First-principles data

## bixbyite indium oxide, point defect Ir_In, on the In site with 6 O neighbours at a mean 2.18 Å, net spin 3 μB at charge +3 and 2 μB at charge +2
DD-r²SCAN results
remark: the host itself traps this carrier about as well
E(+3/+2) - E_VBM: 0.70 eV
E_CBM - E(+3/+2): 2.82 eV

## otherwise H-passivated 3C-SiC(001)-2×1, reaction N2(g) → N2* (addition to dangling bonds; one N atom bonds to each site) at the two atoms of one dimer (bare Si and bare Si), 1.52 nm² cell
HSE06-D3(BJ)//r²SCAN+rVV10 results
remark: not checked against measurements
reaction energy from separated reactants to product: 0.36 eV

## the reaction Mo(C6H6)2(g) + 4 SiH3Cl(g) → MoSi2(s) + C6H6(g) + 2 SiCl2(g) + 3 C2H2(g) + 6 H2(g)
ωB97M-V with measured sublimation enthalpies and rev-vdW-DF2's formation energy of the solid results
remark: this method missed its lab check
ΔH_298K for the reaction: 5.39 eV

## amorphous Ga-Zn-O with Ga:Zn = 2:1, O atom (neighbours Ga at 1.86 Å (which has 4 O), Ga at 1.87 Å (4 O), Zn at 1.98 Å (4 O); 2.4 Å from the defect) at an O vacancy (charge +2; the missing O was bonded to 2 Ga and 1 Zn; nearest metals Zn at 1.7 Å, Ga at 2.2 Å, Ga at 2.6 Å, Ga at 3.1 Å and Zn at 3.1 Å), 1 eV broadening, energy scale calibrated to ZnO's measured peak
LAK with a full core hole on r²SCAN geometries results
remark: not checked against measurements; a learned potential made the glass; includes a lasting rearrangement of the glass
oxygen K-edge photoabsorption cross section at peak 1 of 2: 1.47 Mb
σ_abs at O K-edge peak 2 of 2: 0.47 Mb

## zinc-blende SiGe, V_Si-Ga_Si associate, an ordered alloy, charge 0, spin 1/2, about C1 symmetry, nucleus: Si with 4 Ge at 2.38 to 2.40 Å, 2.4 Å from the atom with the most spin
hybrid DFT (HSE06) results
remark: the isotropic part lacks core polarization
A_iso(²⁹Si): -7.43 MHz
²⁹Si anisotropic hyperfine parameter b (with A∥ = a + 2b): -4.41 MHz

## N dangling bond (backed by two Si) with O in place of the N near the interface of Si2N2O on Si(001), 3.2 Å into the amorphous Si2N2O from interface 2
hybrid DFT (HSE06) results
remark: one site in one model; shallow levels aren't counted
stable charge state throughout the Si band gap: 0.00 e

## hydroxylated α-cristobalite SiO2(101) (single silanols, 4.9 OH/nm²), band of the symmetric C-H stretch of CH2 bonded to two C (one mode per cell) at the reacting site after the step Ru(chd)(CO)3 → Ru(chd)(CO)2* + CO (chd = 1,3-cyclohexadiene), 1.6 nm² cell
r²SCAN+rVV10 results
remark: not checked against measurements; the product may have lower forms
infrared intensity I⊥ (per cell, field perpendicular to the surface plane): 34 km/mol

## a-SiC:H (42 at.% H, Si40C44H60), reaction Si-C + HBr → Si-Br + H-C of one molecule with one Si-C bond, at one 1.88 Å bond picked as typical, with the attacked Si bonded to 3 C and 1 Si, and the leaving C to 2 H and 2 Si at angles of 101°, 113° and 116° to the bond
rev-vdW-DF2 on r²SCAN+rVV10 geometries results
remark: not checked against measurements; the glass is a bond-switching model
relative energy ΔE of the reactant complex (free gas + empty glass = 0): 1.64 eV

## MoO2Br2* → MoOBr2* + O* on the Si-terminated Mo5Si3(110) surface
harmonic transition-state theory on optB88-vdW//rev-vdW-DF2 results
remark: the same calculation in rev-vdW-DF2 missed its lab check on barriers; it probably has a faster way to split
base-10 logarithm of the forward reaction rate constant in s⁻¹ at 200 °C: 9.1
base-10 logarithm of the forward reaction rate constant in s⁻¹ at 300 °C: 9.8
base-10 logarithm of the forward reaction rate constant in s⁻¹ at 400 °C: 10.3
log10 of the backward rate constant in site⁻¹ s⁻¹ at 300 °C and unit coverages: 0.6
log10 of the probability of reaction per surface impingement from the gas at 300 °C: 0.0

## surface reaction Al(Me-amd)(C2H5)2* ⟶ Al(C2H5)2* + Me-amd* on an Al-terminated Ni2Al3(10-11) slab, Me-amd: N,N'-dimethylacetamidinate
rev-vdW-DF2 results
remark: this method missed its lab check
forward activation barrier from the adsorbed reactant: 0.89 eV
TS energy vs. gas-phase reactant: -1.41 eV

## SiF* → F* + Si* on Rh(100)
rev-vdW-DF2 results
remark: this method missed its lab check
forward activation barrier from the adsorbed reactant: 2.11 eV

## a single Al adatom at an A step (with a square microfacet) of Os(0001)
RPBE results
remark: the same calculation in r2SCAN+rVV10 missed its lab check on barriers
upper-terrace diffusion barrier (hopping): 0.179 eV
step-edge diffusion barrier (hopping along the step's foot): 0.778 eV
activation energy for hopping down over the step edge, starting at the upper edge: 0.107 eV
additional step-edge barrier for hopping down, taken as descent saddle energy minus terrace saddle energy: 0.025 eV

## SiF2I* dissociation to SiF2* + I* on the CoSi2(110) surface exposing both Co and Si
rev-vdW-DF2 results
remark: not checked against measurements
reaction energy with each species adsorbed separately: 0.07 eV

## SiH3Cl adsorbed on Si-terminated PtSi(011) (axes b < a < c) precovered with 5.1 F per nm², 1.58 nm² cell
rev-vdW-DF2 results
remark: this method missed its lab check on clean surfaces
surface binding energy of the adsorbate, Eb (negative if bound): -0.34 eV
adsorption energy penalty vs. the clean surface (positive = weaker binding): -0.02 eV

## Si at the Σ17 (530)[001] symmetric tilt grain boundary in bcc W, one solute atom per 0.88 nm²
DFT (PBEsol) results
remark: the same calculation in r2SCAN missed its lab check
impurity segregation energy from substitutional solution in bulk tungsten, energetically most favourable site (negative if bound): -1.03 eV

## HZO (space group Pc, No. 7), point defect Pt_Hf, polar orthorhombic phase, Hf and Zr in alternate (001) planes, charge +1, spin 1/2, about C1 symmetry, nucleus: O with 2 Hf at 2.01 to 2.18 Å and 1 Zr at 2.16 Å, 2.76 Å from the atom with the most spin
r²SCAN on HSE06 geometries results
remark: in a test radical the isotropic part was over 25% off the all-electron value
a_iso(¹⁷O): -3.12 MHz
anisotropic ¹⁷O hyperfine coupling constant b (A∥ = a + 2b): -3.09 MHz